Calculated properties

gaseous FeF(CO)2, name: dicarbonylfluoroiron by G0W0@ωB97X-D3(BJ)//ωB97X-D3(BJ) (remark: not checked against measurements; a ground state's spin is unsure) => binding energy of occupied level 1 counted down from the HOMO, degenerate levels counted once 7.7 eV, binding energy of occupied level 2 counted down from the HOMO, degenerate levels counted once 8.4 eV, binding energy of occupied level 3 counted down from the HOMO, degenerate levels counted once 9.5 eV, binding energy of occupied level 4 counted down from the HOMO, degenerate levels counted once 9.8 eV, binding energy of occupied level 5 counted down from the HOMO, degenerate levels counted once 10.6 eV, binding energy of occupied level 6 counted down from the HOMO, degenerate levels counted once 11.1 eV
gaseous InMe2(NiPr2), name: (diisopropylamido)dimethylindium by G0W0@ωB97X-D3(BJ)//ωB97X-D3(BJ) => binding energy of occupied level 1 counted down from the HOMO, degenerate levels counted once 7.5 eV
gaseous NiI, name: nickel monoiodide by G0W0@ωB97X-D3(BJ)//ωB97X-D3(BJ) (remark: not checked against measurements) => binding energy of occupied level 1 counted down from the HOMO, degenerate levels counted once 8.7 eV, binding energy of occupied level 2 counted down from the HOMO, degenerate levels counted once 8.8 eV, binding energy of occupied level 3 counted down from the HOMO, degenerate levels counted once 8.9 eV, binding energy of occupied level 4 counted down from the HOMO, degenerate levels counted once 9.5 eV, binding energy of occupied level 5 counted down from the HOMO, degenerate levels counted once 10.3 eV, binding energy of occupied level 6 counted down from the HOMO, degenerate levels counted once 10.7 eV
gaseous Si(iPr)4, name: tetraisopropylsilane by G0W0@ωB97X-D3(BJ)//ωB97X-D3(BJ) => binding energy of occupied level 1 counted down from the HOMO, degenerate levels counted once 9.5 eV, binding energy of occupied level 2 counted down from the HOMO, degenerate levels counted once 11.8 eV, binding energy of occupied level 3 counted down from the HOMO, degenerate levels counted once 12.1 eV, binding energy of occupied level 4 counted down from the HOMO, degenerate levels counted once 12.4 eV, binding energy of occupied level 5 counted down from the HOMO, degenerate levels counted once 13.1 eV, binding energy of occupied level 6 counted down from the HOMO, degenerate levels counted once 13.5 eV
gaseous SiF3(dmp), name: (3-dimethylaminopropyl)trifluorosilane by G0W0@ωB97X-D3(BJ)//ωB97X-D3(BJ) => binding energy of occupied level 1 counted down from the HOMO, degenerate levels counted once 10.3 eV, binding energy of occupied level 2 counted down from the HOMO, degenerate levels counted once 11.8 eV, binding energy of occupied level 3 counted down from the HOMO, degenerate levels counted once 12.5 eV, binding energy of occupied level 4 counted down from the HOMO, degenerate levels counted once 12.8 eV, binding energy of occupied level 5 counted down from the HOMO, degenerate levels counted once 13.5 eV, binding energy of occupied level 6 counted down from the HOMO, degenerate levels counted once 13.7 eV
gaseous GaH, name: gallium monohydride by G0W0@ωB97X-D3(BJ)//ωB97X-D3(BJ) => binding energy of occupied level 1 counted down from the HOMO, degenerate levels counted once 8.4 eV
gaseous SbH, name: antimony monohydride by G0W0@ωB97X-D3(BJ)//ωB97X-D3(BJ) (remark: not checked against measurements) => binding energy of occupied level 1 counted down from the HOMO, degenerate levels counted once 8.9 eV, binding energy of occupied level 2 counted down from the HOMO, degenerate levels counted once 10.8 eV, binding energy of occupied level 3 counted down from the HOMO, degenerate levels counted once 11.5 eV, binding energy of occupied level 4 counted down from the HOMO, degenerate levels counted once 16.5 eV, binding energy of occupied level 5 counted down from the HOMO, degenerate levels counted once 17.9 eV
gaseous MoCpCl(CO)2, name: dicarbonylchloro(cyclopentadienyl)molybdenum by G0W0@ωB97X-D3(BJ)//ωB97X-D3(BJ) (remark: not checked against measurements; a ground state's spin is unsure) => binding energy of occupied level 1 counted down from the HOMO, degenerate levels counted once 7.4 eV, binding energy of occupied level 2 counted down from the HOMO, degenerate levels counted once 8.4 eV, binding energy of occupied level 3 counted down from the HOMO, degenerate levels counted once 10.3 eV, binding energy of occupied level 4 counted down from the HOMO, degenerate levels counted once 11.0 eV, binding energy of occupied level 5 counted down from the HOMO, degenerate levels counted once 11.2 eV, binding energy of occupied level 6 counted down from the HOMO, degenerate levels counted once 12.0 eV
gaseous SiHClI, name: chloroiodosilyl radical by G0W0@ωB97X-D3(BJ)//ωB97X-D3(BJ) (remark: not checked against measurements) => binding energy of occupied level 1 counted down from the HOMO, degenerate levels counted once 8.8 eV, binding energy of occupied level 2 counted down from the HOMO, degenerate levels counted once 10.3 eV, binding energy of occupied level 3 counted down from the HOMO, degenerate levels counted once 10.7 eV, binding energy of occupied level 4 counted down from the HOMO, degenerate levels counted once 11.6 eV, binding energy of occupied level 5 counted down from the HOMO, degenerate levels counted once 11.9 eV, binding energy of occupied level 6 counted down from the HOMO, degenerate levels counted once 12.6 eV
gaseous Hf(SiH3)4, name: tetrakis(silyl)hafnium by G0W0@ωB97X-D3(BJ)//ωB97X-D3(BJ) (remark: not checked against measurements) => binding energy of occupied level 1 counted down from the HOMO, degenerate levels counted once 9.3 eV, binding energy of occupied level 2 counted down from the HOMO, degenerate levels counted once 11.2 eV, binding energy of occupied level 3 counted down from the HOMO, degenerate levels counted once 12.5 eV, binding energy of occupied level 4 counted down from the HOMO, degenerate levels counted once 17.6 eV
gaseous Cu(C2H4), name: (ethylene)copper by G0W0@ωB97X-D3(BJ)//ωB97X-D3(BJ) (remark: not checked against measurements) => binding energy of occupied level 1 counted down from the HOMO, degenerate levels counted once 6.1 eV, binding energy of occupied level 2 counted down from the HOMO, degenerate levels counted once 8.8 eV, binding energy of occupied level 3 counted down from the HOMO, degenerate levels counted once 9.1 eV, binding energy of occupied level 4 counted down from the HOMO, degenerate levels counted once 9.2 eV, binding energy of occupied level 5 counted down from the HOMO, degenerate levels counted once 11.7 eV, binding energy of occupied level 6 counted down from the HOMO, degenerate levels counted once 12.0 eV
gaseous OsMe, name: methylosmium by G0W0@ωB97X-D3(BJ)//ωB97X-D3(BJ) (remark: not checked against measurements) => binding energy of occupied level 1 counted down from the HOMO, degenerate levels counted once 7.2 eV, binding energy of occupied level 2 counted down from the HOMO, degenerate levels counted once 7.3 eV, binding energy of occupied level 3 counted down from the HOMO, degenerate levels counted once 8.7 eV, binding energy of occupied level 4 counted down from the HOMO, degenerate levels counted once 8.8 eV, binding energy of occupied level 5 counted down from the HOMO, degenerate levels counted once 9.5 eV, binding energy of occupied level 6 counted down from the HOMO, degenerate levels counted once 9.9 eV